Simulation summary

LDA predicts that a 2D sheet of SnPtS4 [#12] (2 layers) has an E_vac − E_VBM of 6.17 eV. PBEsol predicts that a 2D sheet of platinum(IV) sulfide [#164] (1 layer) has an E_vac − E_VBM of 6.36 eV. LDA gives a 2D sheet of boron arsenide [#194] (3 layers) an E_vac − E_VBM of 5.08 eV. PBEsol+D3 gives a sheet of PbHgSe2 [R3m] (1 layer) (remark: doubtful) an E_vac − E_VBM of 5.75 eV. HSE06@PBE gives the Mg2SnSiN4 (100) surface [#82] (11.8 Å film) an E_vac − E_VBM of 5.84 eV. LDA gives the TaNSe (010) surface [#14] (8.6 Å film) an E_vac − E_VBM of 6.16 eV. LDA gives the rock-salt barium monoxide (001) surface (13.7 Å film) an E_vac − E_VBM of 3.47 eV. In the lab, BaO (Fm-3m) shows an ionisation energy of 5 eV (photoemission threshold). PW91 gives the (001) surface of scheelite-type BaWO4 [I41/a] (6.5 Å film) an E_vac − E_VBM of 6.90 eV.